According to r2SCAN with half a core hole, an O atom (neighbours Ga at 1.82 Å (which has 4 O), Ga at 1.85 Å (4 O), Ga at 1.91 Å (4 O); 2.44 Å from the defect) at an O vacancy (charge +2; the missing O was bonded to 3 Ga; nearest metals Ga at 2.1 Å, Ga at 2.4 Å, Ga at 3.0 Å, Ga at 3.1 Å and Ga at 3.6 Å) in amorphous In-Ga-O with In:Ga = 1:5 (1 eV broadening, energy scale calibrated to ZnO's measured peak) (remark: not checked against measurements; a learned potential made the glass; includes a lasting rearrangement of the glass) has an O K-edge σ_abs at peak 1 of 2 of 1.01 Mb and a peak absorption cross section at the oxygen K edge (2nd peak out of 2) of 1.24 Mb.
At the rev-vdW-DF2 level, the reaction CH2C* → CH2* + C* on Al/Cu-terminated η2-CuAl(001) (axes b < c < a) (remark: not checked against measurements) shows a ΔrE for separately adsorbed species of 0.24 eV.
According to r2SCAN+rVV10, the ligand transfer O* + SOBr2 → O-SOBr* + Br*, which hands Br to a top In atom (originally bonded to 5 O) on bare bixbyite In2O3(111) (1.78 nm² cell) (remark: not checked against measurements) has an adsorption energy of the reactant in the initial state, negative when bound of -1.15 eV and a reaction energy relative to the separated reactants of -1.70 eV.
According to PBEsol on HSE06 geometries, Ca on Al's site next to Si on Al's site in wurtzite AlN (P63mc) (charge +1, spin 1/2, about C1 symmetry, nucleus: Al with 4 N at 1.86 to 1.94 Å, 1.94 Å from the atom with the most spin) (remark: the isotropic part lacks core polarization) has a ²⁷Al isotropic hyperfine coupling constant of -15.3 MHz and a b(²⁷Al) = (A∥ − A_iso)/2 of 0.66 MHz.
According to ωB97M-V//r2SCAN+rVV10, the reaction GeCl2(g) + H* → GeHCl2* (insertion in a surface bond) at a surface Ge atom on H-passivated Ge(001)-(2×1) (2.56 nm² cell) (remark: not checked against measurements) has a ΔE_ads before reaction (negative if bound) of -0.67 eV and a reaction energy from separated reactants to product of -1.04 eV.
According to r2SCAN+rVV10, a free-standing (001) film of 6 cation layers cut from monoclinic (P21/c) HfO2 (2×1 cell, bare, doped with 1 Y for Hf and 1 interstitial H per 53 Å² cell, dopants in the middle layers) (remark: not checked against measurements; the k-mesh can miss a band edge) has a higher of the two faces' vacuum levels minus the valence band edge energy of 7.40 eV, an ionization potential (IP) at the face with the lower vacuum level of 7.13 eV, a depth of the conduction band minimum below the higher of the two surface vacuum levels of 3.44 eV, an electron affinity relative to the lower of the film's two vacuum levels of 3.16 eV and a calculated bandgap energy (counting any surface states) of 3.97 eV.
According to rev-vdW-DF2, Ir(CH2CH)(C2H4)* dissociation into Ir(C2H4)* and CH2CH* on Ir(100) has a r(Ir···C) of the scissile bond in the transition structure of 2.53 Å, an imaginary frequency of the transition state (magnitude, rigid slab) of 170 cm⁻¹, a net Bader charge on the adsorbate in the activated complex of -0.20 e and a ZPE difference between transition state and initial state of -0.06 eV.
According to PBEsol on HSE06 geometries, P on C's site next to vanadium (V, which isn't a vacancy) on Si's site in 4H-SiC (P63mc) (4H polytype, charge 0, spin 1, on the quasi-cubic site of C and the quasi-cubic site of Si, about C3v symmetry, nucleus: Si with 4 C at 1.84 to 1.90 Å, 3.17 Å from the atom with the most spin, mean of 6 alike) (remark: the isotropic part lacks core polarization) has an isotropic hyperfine constant a(²⁹Si) of -7.29 MHz and an anisotropic ²⁹Si hyperfine constant b (A∥ = a + 2b) of -0.54 MHz.
At the DFT-r2SCAN level, an Au atom occupying a Li lattice site (Au_Li) in ferroelectric LiTaO3 shows a Q_Bader(Au), q = +4 of 1.70 e, a Q_Bader(Au), q = +3 of 1.44 e and a Q_Bader(Au), q = 0 of 0.53 e.
According to HSE06 (relaxed in HSE06), interstitial Cl in amorphous Ga-Zn oxide (Ga:Zn = 5:1) (mean over sites, Fermi level at the conduction band minimum, against ½Cl2) (remark: a learned potential made the glass; not checked against measurements) has a formation energy in charge state -1 of -1.15 eV.
According to HSE06 ΔSCF on r2SCAN+rVV10 geometries, a surface Zn atom (bonded to 4 O, and to Cl of the adsorbate; 1.2 Å below the adsorbate-free surface's top heavy atom) beside reacted TaCl5 (split into Cl4Ta (on O and Zn) and Cl (on Zn)) on hydroxylated wz-ZnO(0001) (5.6 μ-OH nm⁻²) (coverage 0.92 per nm²) (remark: its lab check passed, but had no case like this; the slab has an unscreened polarization field; the slab's own field lowers the top's lines by roughly 0.2 eV against the substrate's; other products may be lower) has a Zn 2p3/2 chemical shift referenced to the substrate's own Zn 2p3/2 line of 0.32 eV.
At the DD-r2SCAN level, Sr on Zr's site in monoclinic ZrO2 (P21/c) (net spin 0 μB at charge 0 and 1 μB at charge -1, in a metastable form at charge -1) (remark: one charge is never the lowest (negative U); one vibration describes it poorly; from an extrapolated curve; such values missed their lab check) shows a mean number of phonons emitted (Huang–Rhys factor) on relaxing in charge state 0 from the charge -1 geometry of 41.
According to DFT-r2SCAN, a freestanding 1.45-nm-thick (010)-oriented thin film of TiSi (Pnma) (8 atomic layers) has a relaxed interlayer spacing d_1,2 (layers numbered from the top) of 1.767 Å, a relaxed interlayer spacing d_2,3 (layers numbered from the top) of 1.833 Å and a relaxed interlayer spacing d_3,4 (layers numbered from the top) of 1.816 Å.
At the r2SCAN+rVV10 level, the reaction Al-O + HBr → Al-Br + H-O of one molecule with one Al-O bond in Al3O3N (amorphous) (at one 1.84 Å bond picked as typical, with the attacked Al bonded to 4 O and 1 N, and the leaving O to 3 Al at angles of 95° and 122° to the bond) (remark: this method missed its lab check on reaction energies; a learned potential made the glass; other bonds change too; the search is unsure in glasses with a metal; the attacked bond doesn't fully break) shows a ΔG_rxn (25 °C, each gas at 1 bar) of 4.03 eV, a ΔG_rxn (400 °C, each gas at 1 bar) of 4.65 eV and a ΔG_rxn (900 °C, each gas at 1 bar) of 5.45 eV.
At the LC-ωPBE-D3(BJ)/SMD//B3LYP-D4 level, the aqueous cleavage of the Si-Si bond of SiH(OH)-SiH2 in the ring SiH(OH)(SiH2)5 (a cluster model of amorphous silicon) by F⁻ (3 further explicit waters, etchant at 1 mol/L, associative path) (remark: this method missed its lab check) shows a reactant-complex free energy at 25 °C, referenced to the free reactants of 20.6 kJ/mol, a ΔG‡(TS1) vs. separated reactants (Si–F formation, 25 °C) of 48.6 kJ/mol, a G(first intermediate, adduct) − G(separated reactants) at 25 °C of 40.4 kJ/mol, a G_rel of intermediate 2 after bond scission and attachment of a new group to the center (25 °C, reference: separated reactants) of 62.3 kJ/mol, a free energy of the third activated complex (H transfer) relative to the sum of the individual reactant free energies at 25 °C of 61.7 kJ/mol and a Gibbs free energy of the product complex relative to the separated reactants at 25 °C of -35.1 kJ/mol.
At the r2SCAN with HSE06 band edges level, Na at an interstitial site (Na_i) in cubic La2O3 (remark: a lower state may be missing; a further charge may be stable) shows a maximum stable charge state, q_max of 1 e and a lowest stable charge state of 0.00 e.
At the DFT-HSE06 level, a Zn atom occupying a Ti lattice site (Zn_Ti) in anatase (TiO2) (charge -1, spin 1/2, about C2v symmetry, nucleus: O with 3 Ti at 1.92 to 1.99 Å, 2.7 Å from the atom with the most spin, mean of 4 alike) (remark: this charge is never the stable one) shows a principal component of A(¹⁷O) with the smallest absolute value of -2.83 MHz, a ¹⁷O A-tensor eigenvalue of intermediate magnitude of -2.99 MHz, a ¹⁷O A-tensor eigenvalue of largest magnitude of -21.7 MHz and a core contribution to the ¹⁷O Fermi contact term of 5.16 MHz.
According to optB86b-vdW on r2SCAN geometries, Fe migration by the vacancy mechanism in Ru2Al3 (I4/mmm) (on Al's site, paired with a vacancy of Al) (remark: not checked against measurements; an upper bound; activation energies built on it missed their lab check) has an activation energy for migration within the (001) plane of 0.80 eV, an upper-bound activation energy for migration in three dimensions of 2.91 eV and an E_saddle,max (solute hops) − E_min (solute–vacancy pair) of 0.61 eV.
According to r2SCAN+rVV10, the reaction Si-O + H2 → Si-H + H-O of one molecule with one Si-O bond in low-density a-SiO2 (at one 1.63 Å bond picked for a low transition state, with the attacked Si bonded to 4 O, and the leaving O to 2 Si at an angle of 125° to the bond, at the transition state) (remark: the glass is a bond-switching model) has a ν_imag (rest of the glass frozen) of 1133 cm⁻¹, a Si···O separation of the attacked centre and the leaving atom of 1.86 Å, a d(Si–H) between the attacked atom and the attacking atom from the molecule of 1.65 Å, a H–H separation between the attacking and transferring atoms of the molecule of 1.10 Å and a d(O_leaving–H_transferred) of 1.16 Å.
At the HSE06 on r2SCAN geometries level, a Ga atom (bonded to 4 O; 4.00 Å from the defect) at interstitial H (charge -1; as H on metal; nearest metals In at 1.9 Å, In at 2.1 Å, Ga at 2.8 Å, In at 3.0 Å and Ga at 3.0 Å) in amorphous indium gallium zinc oxide with an atomic ratio of In:Ga:Zn = 1:4:1 (remark: such values missed their lab check; a learned potential made the glass; usually not the lowest form at this charge) shows a C_Q(⁷¹Ga) of 15.1 MHz.
At the rev-vdW-DF2 level, a parallel bilayer of CdI2-type ZnBr2 on SnSe2 in AbC AbC stacking (sites lettered from the bottom, anions in capitals, strained to a common lattice) (remark: not checked against measurements) shows a calculated bandgap energy of 0.67 eV.
At the DD-PBE0 level, interstitial O in non-crystalline In-Ga oxide of metal ratio In:Ga = 1:1 (at a site where it rests at charge 0 as a peroxide ion, with O bonded to Ga at 1.89 Å, In at 2.21 Å, and O bonded to In at 2.15 Å, Ga at 2.27 Å, In at 2.37 Å) (remark: a learned potential made the glass; not checked against measurements, and a related check on crystals missed; a single hole may be bound too weakly; one site in one model) shows an effective electron correlation energy (U) of -0.13 eV.
According to HSE06 (relaxed in HSE06), F on O's site in amorphous InGaZnO4 (cooled at 3 K/ps) (mean over sites) (remark: a learned potential made the glass; not checked against measurements; a lower hop is often missed; one hop doesn't show how mobile it is) has a smallest single-hop migration energy barrier for F at charge +1 of 1.63 eV.
At the DFT-r2SCAN level, Mo at an interstitial site (Mo_i) in Zn4SeS3 (P-43m) (an ordered alloy) shows a nearest-neighbor Mo-S distance (charge state +3) of 2.61 Å, a nearest-neighbor Mo-S distance (charge state +2) of 2.65 Å, a nearest-neighbor Mo-Zn distance (charge state +1) of 2.61 Å, a nearest-neighbor Mo-Zn distance (charge state 0) of 2.56 Å and a nearest-neighbor Mo-S distance (charge state -1) of 2.45 Å.